Simulation summary

Formula & Space group & Method & Density of states at the Fermi level [per eV per atom] \\
\hline
Al3Pt2Ca2 & C2/m & r²SCAN & 0.32 \\
Ga2RuLa6 & P-62m & r²SCAN & 0.93 \\
Ru2MnZr & P4/mmm & r²SCAN & 0.47 \\
AgCu5 & Cmmm & r²SCAN & 0.30 \\
CoLaAs2 & Cmmm & r²SCAN & 0.45 \\
TiZn3Ga3 & R-3m & r²SCAN & 0.30 \\
Fe2As3 & R-3c & r²SCAN & 0.13 \\
IrEuCa2O6 & R-3 & r²SCAN & 0.35 \\
V4CrNi & P4/mmm & r²SCAN & 0.91 \\
V3Ir5 & Cmmm & r²SCAN & 0.56 \\
Na11K & P6/mmm & r²SCAN & 0.46 \\
IrRuHf2 & Cmcm & r²SCAN & 0.47 \\
Zn6Ag3Pd & P21/m & r²SCAN & 0.25 \\
Rb3Na2ScF9 & P-3m1 & r²SCAN & 0.28 \\
Sc6MnSn2 & P-62m & r²SCAN & 0.69 \\
Yb5Si3 & P63/mcm & r²SCAN & 2.70 \\